Calculated properties

- tetragonal ZrIn₂Ga intermetallic (I4/mmm), neutral missing Ga atom, 36-atom cell: HSE06 DOS within ~0.4 eV of EF 0.326 states/eV per atom
- tetragonal Mg₂ZnCdS₃Se (P4/mmm): WC (remark: doubtful: it includes the strain energy of another functional's geometry) mixing energy relative to Mg₂Cd₂S₃Se and Mg₂Zn₂S₃Se in the P4/mmm structure 21.71 meV/atom
- YPdAs (Pnma), (100) surface, 3.5 Å film: rev-vdW-DF2 (remark: doubtful: it includes the strain energy of another functional's geometry) surface energy γ 1.48 J/m²
- trigonal diplatinum silicide (P31m), Pt-site Al (11-fold site), 1 in 18: GGA-PBEsol (remark: doubtful: the cell's symmetry or starting geometry may have kept it from a lower structure) ⟨d⟩ from the doped site to its 11 NNs 2.756 angstrom
- tetragonal UMoN₄ (uranium molybdenum nitride) (P4/mmm): r²SCAN V/N 10.9 A^3/atom
- rhombohedral YGa₃ intermetallic (R3̄m): r²SCAN DOS within ~0.4 eV of EF 0.289 states/eV per atom
- rhombohedral CaCu₂Al intermetallic (R3m): r²SCAN lattice parameter a 4.196 angstrom, lattice parameter c 15.53 angstrom, density 4.084 g/cm3, average nearest-neighbor distance 2.576 angstrom, min. internuclear distance 2.437 angstrom
- Ta2AlC MAX phase (P63/mmc), Mo substituting for Ta, 1 in 16: rev-vdW-DF2 DOS within ~0.4 eV of EF 0.336 states/eV per atom
- tetragonal MgTiIrPt intermetallic (I4̄m2), (100) surface plane, 10.3 Å film: rMS-RPBEl work function 4.32 eV
- tetragonal HfCoGe₂ (hafnium cobalt germanide) (P4/nmm), (101) surface plane, 10.4 Å film: GGA-PBEsol calculated energy band gap 0.00 eV
- MgTiCuIn (P4mm): GGA-PBEsol θD from elastic constants 340.4 K
- tetragonal La₂IrPt₃Si₄ (lanthanum iridium platinum silicide) (P4̄m2), Pt-site Ga (4-fold site), 1 in 12: TM (remark: doubtful: it includes the strain energy of another functional's geometry) energy of substitution 1.27 eV